CdMgRb₂F₆ (Fm3̄m, no. 225), +2.25% biaxial strain in the (001) plane; r²SCAN; static dielectric constant: 8
SrBaRbO₆I (R3, no. 146); r²SCAN; static dielectric constant: 10
SnCdNa₂S₄ (I4̄, no. 82), +1.12% shear strain between [110] and [001]; r²SCAN; static dielectric constant: 7
Zn4SeS3Br4 (P1); r²SCAN; static dielectric constant: 7